Ga$_2$NiY in Cmcm
functional: DFT-r2SCAN
compression modulus: 100 GPa

Re$_2$SSe$_2$Te in P$\bar{1}$, isolated sheet, 1L
functional: r²SCAN+D3(BJ)
IP: 5.27 eV

Hf$_4$Rh$_3$Ru in I4/mmm, (100) face, film thickness 11.3 Å
functional: DFT-r2SCAN
average distance from each atom to its closest neighbor: 2.727 Å
film thickness (nucleus to nucleus): 9.246 Å
minimum nearest-neighbour distance: 2.611 Å

Si$_2$TaV$_5$ in P$\bar{4}$m2
functional: DFT-PBEsol
density of states within about 0.4 eV of the Fermi energy: 1.201 states/eV per atom
Hill shear modulus: 63.45 GPa
modulus of elasticity (Hill average): 172.7 GPa
highest zone-center phonon frequency of the computed cell: 356.6 cm^-1
ΔE$_{mix}$ vs. Pm$\bar{3}$n V$_3$Si and Pm$\bar{3}$n Ta$_3$Si: 32.53 meV atom⁻¹
Poisson's ratio (Voigt–Reuss–Hill average): 0.360

CoLi$_2$MgN$_2$ in R3m
functional: DFT-r2SCAN
remark: not the ground state
total magnetic moment per atom: 0.50 μ_B/atom

In$_2$Sb$_4$Te$_9$ in Cm
functional: HSE06+D3
unit-cell edge length a: 7.359 Å
cell length b: 12.75 Å
length of lattice vector c: 10.51 Å
mass per unit volume: 6.456 g/cc
average distance from each atom to its closest neighbor: 2.964 Å
β angle of the conventional unit cell: 103.3 degrees

Zr7Te in Fm-3m
functional: r²SCAN-L
density of states within about 0.4 eV of the Fermi energy: 1.204 states/eV per atom

C$_2$SSbZr$_4$ in P$\bar{6}$m2
functional: PET-OMat-S (machine-learned potential)
remark: without LO-TO splitting
highest Γ-point phonon frequency: 545 cm^-1